compound & symmetry & case & theory & remark & result \\
\hline
La2SnI2 & P-3m1 & neutral Ar interstitial, 35-atom cell & r2SCAN+D3(BJ) & - & maximum displacement of a host atom from its unrelaxed position 0.194 Å \\
LiBaBi & P4/nmm & - & r2SCAN & doubtful: it includes the strain energy of another functional's geometry & formation enthalpy -1.03 eV atom⁻¹ \\
Rh5Ge2Si & Pbam & (100) surface, 8.1 Å film & HISS & doubtful: it includes the strain energy of another functional's geometry & surface energy per unit area 1.95 J m⁻² \\
Sr2HfTe4 & Pbam & - & MVS & - & calculated minimum direct energy gap 1.056 eV \\